According to rev-vdW-DF2, the reaction NiCp2(g) + 10 NH3(g) → Ni(s) + 10 HCN(g) + 15 H2(g) (remark: this method missed its lab check, putting depositions too far uphill) has a reaction energy (electronic) of 19.19 eV, a Gibbs free energy of reaction at 200 °C and 1 bar partial pressure of each gas of 6.79 eV, a Gibbs free energy of reaction at 300 °C and 1 bar partial pressure of each gas of 4.93 eV and a Gibbs free energy of reaction at 400 °C and 1 bar partial pressure of each gas of 3.03 eV. According to DD-PBE0 on HSE06 geometries, tin replacing lanthanum in hexagonal La2O3 in No. 164 (charge 0, spin 1/2, about C3v symmetry, nucleus: La with 7 O at 2.35 to 2.78 Å, 6.43 Å from the atom with the most spin) (remark: this charge is never the stable one; the isotropic part lacks core polarization) has an isotropic HFCC for lanthanum-139 of 8.42 MHz and an anisotropic HF constant b of ¹³⁹La (defined by A∥ = a + 2b) of 0.26 MHz. According to PBEsol on HSE06 geometries, Zr on Al's site next to interstitial N in wurtzite AlN in P63mc (charge -1, spin 1/2, about C1 symmetry, nucleus: Al with 5 N at 1.93 to 2.01 Å, 3.76 Å from the atom with the most spin) (remark: this charge is never the stable one) has an e²qQ/h of ²⁷Al of 2.11 MHz and a net spin within the atom's Voronoi cell of 0.019 electrons. At the DFT (r2SCAN) level, a defect pair of zinc replacing gallium and an oxygen vacancy defect in monoclinic Ga2O3 (charge +1, on the O site with 3 Ga at 1.84 to 1.94 Å and the Ga site with 4 O at 1.84 to 1.87 Å) shows a Bader partial charge q on one oxygen atom lying 2.1 Å from the defect center of -1.28 e, a Bader partial charge q on one oxygen atom lying 2.2 Å from the defect center of -1.28 e, a Bader partial charge q on one oxygen atom lying 2.4 Å from the defect center of -1.28 e, a Ga Bader charge (mean of 2 atoms, 3.0 Å from defect centre) of 1.94 e, an O Bader charge (mean of 2 atoms, 3.1 Å from defect centre) of -1.29 e and a Bader partial charge q on one oxygen atom lying 3.3 Å from the defect center of -1.29 e. According to DFT (r2SCAN), Mg_Si at the Si core of the 90° Shockley partial dislocation in SiC in No. 216 (Burgers vector 1/6⟨112⟩, line along ⟨110⟩, glide plane (111), core structure: glide set, with the double-period reconstruction, one defect per 12.3 Å of line) has a shortest interatomic distance from Mg in the bulk crystal (charge state -1) of 2.06 Å, a Löwdin atomic charge on Mg in the bulk (q = -1) of 1.55 e and a Hirshfeld magnetic moment of Mg in the bulk in charge state -1 of 0.06 μB. According to ωB97M-V on a saddle from the learned potential OrbMol-v2, the gas-phase ligand exchange Ti(CH3)Cl3 + Al(C2H5)3 → Ti(C2H5)(CH3)Cl2 + Al(C2H5)2Cl (remark: not checked against measurements; DFT didn't confirm this saddle) has a transition-state energy without ZPE or thermal corrections vs. the free reactants (singlet route, step 2 of 2) of -29.4 kJ/mol. At the ωB97M-V/SMD//B3LYP-D4 level, TS2 for H3O⁺-promoted hydrolytic cleavage of the Ge–O bond of Ge(OGeH3)(OH)2–OGeH3, a cluster model of GeO2, in water (3 further explicit waters, etchant at 1 mol/L, associative path; at this point: H transfer) shows a Wiberg index of the scissile Ge–O bond to the leaving group of 0.37, an IAO charge on the central Ge atom of 1.74 e and an IAO charge on the leaving O of -0.76 e. At the r²SCAN+rVV10 level, a gain peak (mostly the umbrella of CH3 bonded to Pt; the higher in wavenumber of 2 such) in the infrared difference spectrum (after less before, reacting groups only, field normal to the surface, 20 cm-1 line width) of the step Pt(MeCp)Me3 → C9H15Pt* + H* (Pt(MeCp)Me3 dissociates at a C-H bond of the ring's methyl) on Ir(111) with fcc-site O at one-quarter-monolayer coverage in a (2×2) arrangement (1.0 nm² cell) (remark: not checked against measurements; the product may have lower forms) shows a gain in integrated IR intensity per cell, taken as that of one line of matching height of 33 km/mol. At the r²SCAN-D4/SMD//B3LYP-D4 with no outer waters level, the aqueous conversion of [CuF4(H2O)2]⁻ (octahedral, triplet) to [CuF4(H2O)]⁻ (square pyramidal, singlet) (balanced by liquid water) (remark: not checked against measurements) shows a standard free energy change ΔG° at 25 °C of 0.9 kJ/mol. According to HISS, a single Cl-for-O substitution in an amorphous oxide with cation composition In:Ga:Zn = 3:2:1 (at an O site originally bonded to Ga at 1.82 Å, Zn at 1.88 Å, In at 2.14 Å) (remark: a learned potential made the glass; not checked against measurements; one site in one model) has a Fermi level, counted upwards from the conduction band minimum, at which the ion takes two electrons and parts into a neutral O vacancy and a distant ion (charge +1) of 0.35 eV. At the RPBE at r²SCAN's lattice level, Si on As's site next to interstitial Li in zinc-blende GaAs in F-43m (charge 0, C3v symmetry, local vibrational mode: the highest of 4, shared by the defect's Si and Li) shows a harmonic vibrational frequency (64-site supercell, single k-point) of 452 cm-1. At the r²SCAN with semicore states level, an O atom (bonded to 3 In and 2 Zn at 2.18 to 2.34 Å) in amorphous oxide with a metal composition of In:Ga:Zn = 4:1:1 (defect-free, quenched sample 6) (remark: such values missed their lab check; a learned potential made the glass; the sign means little, as η is near 1) shows an electric quadrupole coupling constant C_Q of the O-17 nucleus of -2.26 MHz. At the rev-vdW-DF2 level, a bilayer of ZrSSe (S-Zr-Se from the bottom) on ZrSSe (Se-Zr-S from the bottom) sliding from AcB CaB to AcB AbC stacking (sites lettered from the bottom, anions in capitals) (remark: the same calculation in r2SCAN+rVV10 missed its lab check; sensitive to the choice of valence shells) shows a FK-model width of a shear domain boundary of 4.54 nm. At the RPBE level, diffusion of the interstitial O along the coincidence interface of C54 TiSi2(001) with Ru(0001) (matched at 1:3 surface cells, rotated by 29.9°, Ru strained by 2% and 1.4%, with a the shortest axis and c the longest) (remark: the same calculation in r2SCAN missed its lab check; an idealized interface) shows a migration energy barrier in the [110] direction of 0.53 eV, a migration barrier in the plane, perpendicular to [110] of 0.53 eV, a minimum migration barrier over directions, relative to the bulk value of 0.18 eV and a migration barrier in the easiest direction minus the bulk's, plus the segregation energy of -0.38 eV. At the PBEsol (partly with r²SCAN force constants) + T-matrix and Boltzmann transport level, magnesium replacing hafnium in monoclinic HfO2 (charge +1, 1 unpaired electron, no free-carrier scattering, averaged over directions) (remark: the same calculation in r2SCAN missed its lab check on dopants that give free carriers; the defect's scattering is probably a little low; leaves out scattering by the defect's spin or reorientation; the host's anharmonic force constants fit less well than usual; rough, as a distortion around the defect is nearly unstable) shows a critical defect density nc for a 10% loss of lattice thermal conductivity (LTC) at 300 K of 1.2e+19 cm^-3 and a critical defect density nc for a 50% loss of lattice thermal conductivity (LTC) at 300 K of 1.9e+20 cm^-3. At the r²SCAN on r²SCAN+rVV10 geometries level, a surface O atom (bonded to Si, and to Zr of the adsorbate; level with the adsorbate-free surface's top heavy atom) beside reacted Zr(NMe2)4 (turned into C8H25N4Zr (with H from the slab, on O)) on Si0.5Ge0.5(100), with OH on each dimer's Si and H on its Ge, on alternate sides of the row (coverage 0.82 per nm²) (remark: one random arrangement of the alloy; other products may be lower) shows a ground-state q_Bader(O) of -1.50 e and a QTAIM charge of O in the presence of the core hole, including the hole's charge of -0.89 e.